DFT-r2SCAN gives the (10-10) trigonal ScMg3Al5C6 surface (#157) a surface formation energy of 2.4 J/m2.
r2SCANh gives NaPrFeAlO6 (P21/m) a volume per atom of 10 Å3/atom.
r2SCAN+U predicts that weberite Mn2Sb2O7 has a ΔHf of -1.8 eV per atom.
AMSET without the carriers' screening of phonons (r2SCAN's bands fitted to HSE06's, with spin-orbit coupling) predicts that triclinic Mg4HgCd2ZnSb16 (#1) has a μh (AMSET, 600 K) of 59 cm²/Vs, an AMSET-calculated p-type power factor maximized over carrier concentration at 600 K of 13.1 μW/(cm K²), a Seebeck coefficient calculated with AMSET at 600 K and a hole concentration of 10¹⁹ cm⁻³ of 336 μV/K, a dimensionless figure of merit at 600 K, optimized over hole concentration, for an assumed phonon thermal conductivity of 0.62, a second-best-axis μp at 600 K computed with AMSET of 21 cm²/Vs and a hole POP scattering rate at 600 K (undoped crystal) of 57.0 per ps.
DFT-r2SCAN gives cubic ordered Ta0.5Nb0.5Re (#225) a density of 16.55 g/cc, an E_compound − E_competing phases of 1 meV atom⁻¹, a cohesive energy of the solid of 7.80 eV per atom and a density of states at the Fermi level of 0.23 per eV per atom.
r2SCAN's bands fitted to HSE06's (with spin-orbit coupling) predicts that Zn2AuGaTe4 (I-42m) (temperature: 600, bands: hse06, carriers: holes, doping: 19) has an Eg used (HSE06+SOC) of 1.09 eV.
DFT-PBEsol predicts that rhombohedral ThB2N (#166) has a net magnetic moment μ of 0.0 μB/atom.
DFT-r2SCAN gives trigonal Al2Ti2SnGeSiO13 (#143) a bulk modulus K of 180 GPa.